{"compound": "Pr-doped monoclinic HfO2 (P21/c) with Pr on 12.5% of cation sites and charge-compensating vacancies on 3.12% of O sites", "system": "no applied stress, one SQS realization with cell contents Hf28Pr4O62", "method": "r²SCAN+rVV10", "β [deg]": 98.6, "V/N_cation [Å³]": 35.48}
{"compound": "Zn-doped monoclinic ZrO2 (P21/c) with Zn on 9.38% of cation sites and charge-compensating vacancies on 4.69% of O sites", "system": "no applied stress, one SQS realization with cell contents Zr29Zn3O61", "method": "r²SCAN+rVV10", "β [deg]": 99.0, "V/N_cation [Å³]": 34.81}
{"compound": "La-doped monoclinic ZrO2 (P21/c) with La on 6.25% of cation sites and charge-compensating vacancies on 1.56% of O sites", "system": "no applied stress, one SQS realization with cell contents Zr30La2O63", "method": "r²SCAN+rVV10", "β [deg]": 98.5, "V/N_cation [Å³]": 35.53}
{"compound": "Sc-doped monoclinic ZrO2 (P21/c) with Sc on 6.25% of cation sites and charge-compensating vacancies on 1.56% of O sites", "system": "epitaxial constraint: polar phase (001), biaxial strain +1%, orientation of lowest energy for this phase, 1 SQS, Zr30Sc2O63", "method": "r²SCAN+rVV10", "β [deg]": 99.0, "V/N_cation [Å³]": 35.17, "average in-plane normal stress, (σ_1 + σ_2)/2, tension positive [GPa]": 3.0}
{"compound": "monoclinic (P21/c) ZrO2 with V on 12.5% of cation sites and N on 6.25% of anion sites", "system": "no applied stress, one SQS realization with cell contents Zr28V4O60N4", "method": "r²SCAN+rVV10", "β [deg]": 98.1, "V/N_cation [Å³]": 34.90}
{"compound": "monoclinic (P21/c) Hf0.5Zr0.5O2", "system": "clamped to the polar phase's (001) plane at -2% biaxial strain, in its own lowest orientation, one quasi-random Hf16Zr16O64 cell", "method": "r²SCAN+rVV10", "β [deg]": 98.0, "V/N_cation [Å³]": 33.64, "average in-plane normal stress, (σ_1 + σ_2)/2, tension positive [GPa]": -9.9}
{"compound": "monoclinic (P21/c) HfO2 with Mg on 3.12% of the cation sites and compensating vacancies on 1.56% of the O sites", "system": "clamped to the polar phase's (001) plane at +1% biaxial strain, in its own lowest orientation, one quasi-random Hf31MgO63 cell", "method": "r²SCAN+rVV10", "β [deg]": 99.1, "V/N_cation [Å³]": 34.37, "average in-plane normal stress, (σ_1 + σ_2)/2, tension positive [GPa]": 3.3}
{"compound": "monoclinic (P21/c) Hf0.5Zr0.5O2 with Ti on 6.25% of the cation sites", "system": "clamped to the polar phase's (001) plane at +1% biaxial strain, in its own lowest orientation, one quasi-random Hf15Zr15Ti2O64 cell", "method": "r²SCAN+rVV10", "β [deg]": 99.0, "V/N_cation [Å³]": 34.49, "average in-plane normal stress, (σ_1 + σ_2)/2, tension positive [GPa]": 3.9}
{"compound": "Nb-doped m-Hf0.5Zr0.5O2 (space group P21/c), 12.5% Nb and 3.12% charge-compensating vacancies on the cation sites", "system": "no applied stress, one SQS realization with cell contents Zr14Hf13Nb4O64", "method": "r²SCAN+rVV10", "β [deg]": 99.3, "V/N_cation [Å³]": 34.28}
{"compound": "P21/c monoclinic phase of HfO2 with Y dopants on 6.25% of cation sites and Ta co-dopants on 6.25%", "system": "epitaxial constraint: polar phase (001), biaxial strain -2%, orientation of lowest energy for this phase, 1 SQS, Hf28Y2Ta2O64", "method": "r²SCAN+rVV10", "β [deg]": 98.0, "V/N_cation [Å³]": 33.45, "average in-plane normal stress, (σ_1 + σ_2)/2, tension positive [GPa]": -10.0}
{"compound": "Be-doped monoclinic ZrO2 (P21/c) with Be on 3.12% of cation sites and charge-compensating vacancies on 1.56% of O sites", "system": "epitaxial constraint: polar phase (001), biaxial strain -2%, orientation of lowest energy for this phase, 1 SQS, Zr31BeO63", "method": "r²SCAN+rVV10", "β [deg]": 97.9, "V/N_cation [Å³]": 34.05, "average in-plane normal stress, (σ_1 + σ_2)/2, tension positive [GPa]": -8.0}
{"compound": "P21/c monoclinic phase of HfO2 with Sc dopants on 3.12% of cation sites and Ta co-dopants on 3.12%", "system": "no applied stress, one SQS realization with cell contents Hf30ScTaO64", "method": "r²SCAN+rVV10", "β [deg]": 99.3, "V/N_cation [Å³]": 34.14}